| formula | space group | experimental value | method | remark | enthalpy of formation [eV atom⁻¹] |
|---|---|---|---|---|---|
| orthorhombic Na2SiO3 | Cmc2_1, No. 36 | formation enthalpy = -1554.9 kJ/mol (298 K) | DFT-PBE | - | -2.34 |
| orthorhombic LaScO3 | - | - | revPBE+D3 | - | -3.54 |
| C15 HfV2 | Fd-3m | - | DFT-PBE | - | 0.04 |
| monoclinic YCd4O(BO3)3 | Cm, No. 8 | - | revPBE | - | -1.89 |
| LiBa4Ta3O12 | P63mc | - | r2SCAN+rVV10 | - | -3.32 |
| T′-phase Nd2CuO4 | - | - | DFT-PBEsol | - | -2.64 |
| rhombohedral BiI3 | R-3 | formation enthalpy = -150 kJ/mol (298 K) | rVV10 | - | -0.44 |
| orthorhombic Cr3B4 | Immm, No. 71 | formation enthalpy = -281.2 kJ/mol, or -0.4163 eV/atom (orthorhombic, 298 K) | optB86b-vdW | - | -0.46 |
| LiAlO2 | P41212 | formation enthalpy = -1188.7 kJ/mol (γ, 298.15 K, solution calorimetry) | LAK | - | -2.97 |
| KLuW2O8 | C2/c | - | HSE06+D3 | - | -2.57 |
| monoclinic NbPt3 | P2_1/m, No. 11 | - | revTPSS | - | -0.68 |
| α-B6O | - | - | DFT (LDA) | - | -0.80 |
| rhombohedral CsGeI3 | R3m, No. 160 | - | revPBE | it relaxed far from the starting structure | -0.85 |
| t-Na3SbS4 | - | - | vdW-DF3-opt2 | - | -0.82 |
| monoclinic K2FeGe3Se8 | P2_1, No. 4 | - | r2SCAN0 | - | -0.77 |
| aragonite-type PbCO3 | - | formation enthalpy = -699.1 kJ/mol (orthorhombic, 298 K) | BEEF-vdW | - | -1.42 |